Calculated properties

Cd8Zn4SeS7Te4 (space group P1) by revPBE+D3(BJ) (remark: doubtful: it includes the strain energy of another functional's geometry) => energy of mixing from Cd2ZnSe2Te and Cd2ZnS2Te in the Cm structure -3.351 meV/atom